Computed values

Task: estimate the r2SCAN result for Pd2Hf3Si4 (space group C2/m, #12).
Answer: mean ε2 over 800–2500 nm (interband only, no Drude term) 35

Q: What does r2SCAN give for Al7Au3Lu (space group R-3c, #167)?
A: The mean ε2 over 800–2500 nm (interband only, no Drude term) is 25.

Q: What does r²SCAN+rVV10 give for Bi2Y3Te (space group P-3m1, #164)?
A: The mean ε2 over 800–2500 nm (interband only, no Drude term) is 2.7.

Task: estimate the r2SCAN result for Mg4ZrPt15 (space group P4/mmm).
Answer: mean ε2 over 800–2500 nm (interband only, no Drude term) 41